First-principles data

* CH₃N(CH₂)CH₃ adsorbed on the Ru (0001) facet: rev-vdW-DF2 d(C_ads–Ru_surf), shortest 2.18 Å, d(N_ads–Ru_surf), shortest 2.19 Å, length of the C–H bond in the adsorbed state 1.14 Å, d_max(C-N) within the adsorbate 1.49 Å